Within r2SCAN with a full core hole, an O atom (neighbours Zn at 1.97 Å (which has 4 O), Zn at 2.04 Å (3 O), Zn at 2.07 Å (4 O), In at 2.13 Å (5 O); 2.78 Å from the defect) at an O vacancy (charge 0; the missing O was bonded to 1 Ga and 2 Zn; nearest metals Zn at 1.6 Å, Ga at 1.7 Å, Zn at 1.8 Å, Zn at 2.7 Å and Zn at 3.3 Å) in amorphous InGaZnO4 (1 eV broadening, energy scale calibrated to ZnO's measured peak) (remark: such values missed their lab check; a learned potential made the glass) is found to have an O K-edge XAS peak position (5th of 5 peaks) of 545.8 eV.
Tricarbonyl(2,3-dimethylbutadiene)ruthenium adsorbed on a full inhibitor layer of trimethoxy(propyl)silane (bound by Si(nPr)(OMe)3 + H* → SiC5H13O2* + CH4O; 2.8 per nm²) on amorphous SiO2 with 4.1 OH per nm² (1.45 nm² cell) was studied in transition-state theory on r2SCAN+rVV10 (remark: not checked against measurements; one patch of a glass that a learned potential made; the slab has a lower form; with estimated vibrations), where its decadic logarithm of the molecular desorption rate constant in s⁻¹ at 150 °C equals 12.6.
Substitutional P on the Ru site at a prismatic ⟨a⟩ edge dislocation in Ru (#194) (Burgers vector b = 1/3⟨11-20⟩, dislocation line ∥ [0001], glide plane (1-100), defect spacing along the line 8.5 Å) was studied in PBEsol (remark: the same calculation in r2SCAN missed its lab check in other metals), where its binding energy to the dislocation (positive = attractive) equals 2.27 eV.